First-principles data

Task: estimate the r²SCAN result for Al_Ga in SrMgPd2Ga (space group No. 119) (site fraction 1/5).
Answer: lattice constant a 4.251 Å, lattice constant c 11.56 Å, mean distance from the doped site to its 4 nearest neighbours 2.571 Å and change in volume per atom 0.070 %

Q: What does r²SCAN give for Ta2Mo2C3 (space group No. 2)?
A: The lattice constant a is 3.096 Å, the lattice constant b is 5.355 Å and the lattice constant c is 5.368 Å.

Task: estimate the GGA-PBEsol result for Cu substituting for Ni (site 4 of 4) in Mn3Fe4Pd3Ni4 (space group P4mm) (12.5% Cu).
Answer: lattice constant a 2.658 Å, lattice constant c 24.39 Å, mean distance from the doped site to its 12 nearest neighbours 2.552 Å and change in volume per atom 0.317 %

Q: What does r²SCAN give for Zn_Mg (10-fold site) in Mg4AuSn (space group No. 166) (site fraction 1/16)?
A: The lattice constant a is 4.638 Å, the lattice constant c is 22.71 Å, the mean distance from the doped site to its 10 nearest neighbours is 3.024 Å and the change in volume per atom is -1.150 %.

Task: estimate the r²SCAN result for Pb_Mg (next to 12 Mg) in Mg7Au (space group No. 225) (site fraction 1/56).
Answer: lattice constant a 8.722 Å, mean distance from the doped site to its 12 nearest neighbours 3.105 Å and change in volume per atom 0.193 %

Task: estimate the r²SCAN result for InGa3AsSb3 (space group No. 25).
Answer: lattice constant a 4.325 Å, lattice constant b 4.327 Å, lattice constant c 12.30 Å, density 5.514 g/cm³, mean distance to the nearest neighbour 2.625 Å and mean distance from Sb to its 4 nearest neighbours 2.695 Å

Task: estimate the r²SCAN result for Pt_Rh (site 3 of 3) in Ru5Rh3Co4 (space group No. 156) (11.1% Pt-doped).
Answer: lattice constant a 2.669 Å, lattice constant c 25.02 Å, mean distance from the doped site to its 12 nearest neighbours 2.670 Å and change in volume per atom 0.344 %

Q: What does r2SCAN+D3(BJ) give for Al substituting for In (site 1 of 7) in In7GaSe5S3 (space group P3m1) (14.3% Al)?
A: The lattice constant a is 3.882 Å, the lattice constant c is 33.17 Å, the mean distance from the doped site to its 4 nearest neighbours is 2.469 Å and the change in volume per atom is -2.569 %.

Q: What does r²SCAN give for Sc substituting for Zn in rock-salt ZnO (space group Fm-3m) (1 in 27)?
A: The lattice constant a is 4.290 Å, the mean distance from the doped site to its 6 nearest neighbours is 2.121 Å and the change in volume per atom is 1.608 %.

Q: What does rVV10 give for vanadium incorporated on the molybdenum sublattice (next to 3 S and 3 Se) in W2Mo2S5Se3 (space group No. 8) (site fraction 1/4)?
A: The lattice constant a is 25.89 Å, the lattice constant b is 3.274 Å, the lattice constant c is 5.663 Å, the mean distance from the doped site to its 6 nearest neighbours is 2.449 Å and the change in volume per atom is -0.567 %.

Q: What does r²SCAN give for Mg6Pd2Cu (space group No. 164)?
A: The lattice constant a is 4.586 Å, the lattice constant c is 8.594 Å, the density is 4.478 g/cm³, the mean distance to the nearest neighbour is 2.677 Å and the shortest distance between two atoms is 2.558 Å.

Q: What does r2SCAN+D3(BJ) give for ZrSeTe (space group P63mc)?
A: The lattice constant a is 3.892 Å, the lattice constant c is 13.20 Å, the density is 5.712 g/cm³, the mean distance to the nearest neighbour is 2.760 Å and the mean spacing of the layers is 6.600 Å.

Q: What does r²SCAN give for W3Pt (space group No. 223)?
A: The lattice constant a is 5.014 Å, the density is 19.67 g/cm³, the mean distance to the nearest neighbour is 2.581 Å and the mean distance from W to its 14 nearest neighbours is 2.913 Å.

Q: What does r²SCAN give for Mo_Al (site 1 of 3) in h-TiAl2 (site fraction 1/24)?
A: The lattice constant a is 3.926 Å, the lattice constant b is 11.98 Å, the lattice constant c is 4.016 Å, the mean distance from the doped site to its 12 nearest neighbours is 2.774 Å and the change in volume per atom is 0.126 %.

Q: What does r²SCAN give for Cd3HgSe2Te2 (space group No. 6)?
A: The lattice constant a is 7.780 Å, the lattice constant b is 4.502 Å and the lattice constant c is 7.788 Å.

Task: estimate the r²SCAN result for S_O in Ra2ScPtO6 (space group No. 225) (site fraction 1/24).
Answer: lattice constant a 8.341 Å, mean distance from the doped site to its 2 nearest neighbours 2.290 Å and change in volume per atom 2.943 %

Q: What does r²SCAN give for Na_V in trirutile Ta2VO6 (site fraction 1/4) (remark: not the ground state)?
A: The lattice constant a is 4.765 Å, the lattice constant c is 9.184 Å, the mean distance from the doped site to its 6 nearest neighbours is 2.222 Å and the change in volume per atom is 0.510 %.

Task: estimate the r²SCAN result for Y4PtGa3 (space group No. 8).
Answer: lattice constant a 22.16 Å, lattice constant b 4.339 Å and lattice constant c 3.965 Å

Task: estimate the r²SCAN result for Ge substituting for Cr (12-fold site) in Cr23C6 (space group Fm-3m) (1 in 23).
Answer: lattice constant a 10.51 Å, mean distance from the doped site to its 12 nearest neighbours 2.543 Å and change in volume per atom 0.676 %

Task: estimate the GGA-PBEsol result for Mn substituting for Ni (next to 4 Fe and 8 Ni) in FePtPdNi5 (space group P4/mmm) (1 in 20).
Answer: lattice constant a 3.685 Å, lattice constant c 6.945 Å, mean distance from the doped site to its 12 nearest neighbours 2.521 Å and change in volume per atom 0.606 %

Q: What does r²SCAN give for Na_Ca (site 1 of 2) in Ca8AuBi5 (space group No. 82) (12.5% Na-doped)?
A: The lattice constant a is 9.578 Å, the lattice constant c is 9.617 Å, the mean distance from the doped site to its 9 nearest neighbours is 3.492 Å and the change in volume per atom is -0.057 %.

Task: estimate the r²SCAN result for KMgTlSiTe4 (space group I222).
Answer: lattice constant a 7.085 Å, lattice constant b 8.554 Å and lattice constant c 8.638 Å

Q: What does r²SCAN give for O_N (site 1 of 6) in Hf3Zr4CN6 (space group No. 1) (site fraction 1/12)?
A: The lattice constant a is 3.239 Å, the lattice constant b is 5.616 Å, the lattice constant c is 9.718 Å, the mean distance from the doped site to its 6 nearest neighbours is 2.368 Å and the change in volume per atom is 0.161 %.

Q: What does r²SCAN give for Ga_Ni in weberite Na2NiFeF7 (site fraction 1/4) (remark: not the ground state)?
A: The lattice constant a is 7.245 Å, the lattice constant b is 10.24 Å, the lattice constant c is 7.386 Å, the mean distance from the doped site to its 6 nearest neighbours is 1.879 Å and the change in volume per atom is -0.017 %.